We ran M06-HF on Cs2YbCl4 (cesium ytterbium chloride) in I4/mmm (1.5 GPa) (remark: 4f levels left out) and found that its calculated band-gap energy is 10.93 eV.